{"compound": "Ca2ScSbO6", "space_group": "C2/m", "system": "121Sb Mössbauer resonance", "method": "r²SCAN", "Sb IS vs. InSb [mm/s]": 8.64, "eQV_zz(Sb) [mm/s]": 0.45, "Vzz at the Sb nucleus [×10²¹ V/m²]": -1.03, "quadrupole asymmetry parameter for antimony": 0.55}
{"compound": "hafnium zinc antimonide Hf6ZnSb2", "space_group": "P-62m", "system": "121Sb Mössbauer resonance", "method": "r²SCAN", "Sb IS vs. InSb [mm/s]": 2.43, "eQV_zz(Sb) [mm/s]": -1.01, "Vzz at the Sb nucleus [×10²¹ V/m²]": 2.30, "quadrupole asymmetry parameter for antimony": 0.00}
{"compound": "rubidium lead antimonide RbPbSb", "space_group": "P63mc", "system": "121Sb Mössbauer resonance", "method": "r²SCAN+rVV10", "Sb IS vs. InSb [mm/s]": -0.42, "eQV_zz(Sb) [mm/s]": 6.03, "Vzz at the Sb nucleus [×10²¹ V/m²]": -13.7, "quadrupole asymmetry parameter for antimony": 0.00}
{"compound": "Ba2RhSbN", "space_group": "P4/mmm", "system": "121Sb Mössbauer spectrum", "method": "r²SCAN+rVV10", "Sb IS vs. InSb [mm/s]": -0.08, "eQV_zz(Sb) [mm/s]": -17.76, "Vzz at the Sb nucleus [×10²¹ V/m²]": 40.5, "quadrupole asymmetry parameter for antimony": 0.00}
{"compound": "Na3Ca2EuBiSb2", "space_group": "Amm2", "system": "121Sb Mössbauer resonance", "method": "r²SCAN+rVV10", "Sb IS vs. InSb [mm/s]": 1.48, "eQV_zz(Sb) [mm/s]": 1.09, "Vzz at the Sb nucleus [×10²¹ V/m²]": -2.48, "quadrupole asymmetry parameter for antimony": 0.39}
{"compound": "BaSb2F8", "space_group": "C2/m", "system": "121Sb Mössbauer resonance", "method": "r²SCAN+rVV10", "Sb IS vs. InSb [mm/s]": -7.39, "eQV_zz(Sb) [mm/s]": 13.25, "Vzz at the Sb nucleus [×10²¹ V/m²]": -30.2, "quadrupole asymmetry parameter for antimony": 0.29}
{"compound": "Ti2SbTe2", "space_group": "R-3m", "system": "121Sb Mössbauer resonance", "method": "r²SCAN+rVV10", "Sb IS vs. InSb [mm/s]": 1.19, "eQV_zz(Sb) [mm/s]": 2.37, "Vzz at the Sb nucleus [×10²¹ V/m²]": -5.41, "quadrupole asymmetry parameter for antimony": 0.00}
{"compound": "Ba3CuSb2O9", "space_group": "C2/m", "system": "121Sb Mössbauer resonance", "method": "r²SCAN", "Sb IS vs. InSb [mm/s]": 7.42, "eQV_zz(Sb) [mm/s]": 2.28, "Vzz at the Sb nucleus [×10²¹ V/m²]": -5.21, "quadrupole asymmetry parameter for antimony": 0.96}